Computed values

LaCr2BO6 in R32; MACE-MPA-0 (machine-learned potential) (remark: not the ground state); C44: 31.66 GPa; Poisson's ratio from the Hill-averaged bulk and shear moduli: 0.351; aggregate compressional wave velocity VP: 6.421 km s⁻¹; isotropic aggregate VS: 3.075 km s⁻¹; Debye temperature (elastic): 461.5 K
Zr3Sn in Fm-3m, +4.5% uniaxial strain along [111]; PBEsol; electronic DOS in a window of about ±0.2 eV centered on the Fermi energy: 1.470 states/eV per atom; average vF: 2.145 10⁵ m/s; ΔE vs. the undeformed cell: 16.99 meV atom⁻¹; axial stress under uniaxial loading (tensile positive): 5.481 GPa
A15 vanadium-gallium in Pm-3n; RPBE; electronic DOS in a window of about ±0.2 eV centered on the Fermi energy: 1.840 states/eV per atom; degree of spin polarisation around EF: -3.12 %; largest local magnetic moment (spin contribution): 0.143 μB
NiCuAl4 in P4/mmm; PBEsol; electronic DOS in a window of about ±0.2 eV centered on the Fermi energy: 0.345 states/eV per atom
ZnSe (zinc selenide), 2D sheet; PBE; valence band maximum below the vacuum level: 5.0 eV
InGa2AlO6 in R3; PW91; computed energy band gap: 2.3 eV
SiSSe in I2_12_12_1, cell parameters taken from GeSSe; HSE06@PBE; computed energy band gap: 3.5 eV
CsSb2 in Fd-3m; PET-OMAD-S (machine-learned potential); aggregate compressional wave velocity VP: 3.159 km s⁻¹; isotropic aggregate VS: 1.780 km s⁻¹; Debye temperature (elastic): 184.2 K
SbP, sheet; PBE; lattice parameter a: 3.710 angstrom; cell parameter along the b axis: 5.292 angstrom; avg. NN distance rNN: 2.469 angstrom; out-of-plane distance between the outermost atoms: 2.438 angstrom; minimum first-shell distance around Sb: 2.586 angstrom; maximum distance from Sb to its first-shell neighbors: 2.817 angstrom
VPt2Se6 in C2/m, ε_biax = -4.5% in the (001) plane, all other strains zero; PBE+D3(BJ); avg. NN distance rNN: 2.479 angstrom; minimum first-shell distance around Pt: 2.485 angstrom; maximum distance from Pt to its first-shell neighbors: 2.511 angstrom
AlMoCo6 in P4/mmm; PET-OMat-S (machine-learned potential); bulk modulus K: 186 GPa
H2SiMoO6 in R-3; r2SCAN; orientationally averaged effective hole mass (harmonic average): 0.897 m_e
VO (vanadium monoxide) in I-4m2; r2SCAN+rVV10; electronic DOS in a window of about ±0.4 eV centered on the Fermi energy: 0.788 states/eV per atom
Fe7Pt in Cmmm; PBE; electronic DOS in a window of about ±0.2 eV centered on the Fermi energy: 0.913 states/eV per atom; degree of spin polarisation around EF: -2.63 %; largest local magnetic moment (spin contribution): 2.689 μB
Cd3HgS3Se in P3m1, sheared by +1.2% between the [1-100] and [11-20] axes; SevenNet-0 (machine-learned potential); ΔE vs. the undeformed cell: 0.157 meV atom⁻¹; shear stress component: 0.153 GPa
In2TeO3 in Pma2; r2SCAN+rVV10 (remark: doubtful: so small a gap may close between the k-points); computed energy band gap: 0.0 eV
ordered RuGe0.5Si0.5 in P2_1, uniaxially strained by -1.5% along [010]; PBE; lattice parameter a: 4.834 angstrom; cell parameter along the b axis: 4.745 angstrom; c: 4.852 angstrom; calculated density: 9.040 g/cm³; avg. NN distance rNN: 2.424 angstrom; minimum first-shell distance around Ge: 2.450 angstrom
ThDy in Pm-3m; PBEsol (remark: not the ground state); largest local magnetic moment (spin contribution): 4.699 μB
Ti2PtPdSi4 in Pm, ε_biax = -3.6% in the (100) plane, all other strains zero; PBE; avg. NN distance rNN: 2.424 angstrom; minimum first-shell distance around Ti: 2.462 angstrom; maximum distance from Ti to its first-shell neighbors: 2.961 angstrom
wurtzite gallium arsenide; PET-MAD-S 1.6+D3(BJ) (machine-learned potential); bulk modulus K: 66 GPa [expt.: GaAs (zincblende, F-43m): bulk modulus 74.8 GPa]
TaNbAsP in Imm2, (100)-plane biaxial strain: -2.4%; PBEsol; lattice parameter a: 3.418 angstrom; cell parameter along the b axis: 3.323 angstrom; c: 11.17 angstrom; calculated density: 9.945 g/cm³; avg. NN distance rNN: 2.524 angstrom; minimum first-shell distance around Nb: 2.501 angstrom
InGaAlN3 in Imm2; PET-OMat-S (machine-learned potential); frequency of the lowest Γ-point optical mode (negative values denote imaginary frequencies): 128.8 cm-1
Al3Sn in P6_3/mmc; PET-OMAD-S (machine-learned potential); V/N: 19 Å^3/atom
GdNiSb in F-43m; WC; total magnetic moment per atom: 2.3 μ_B/atom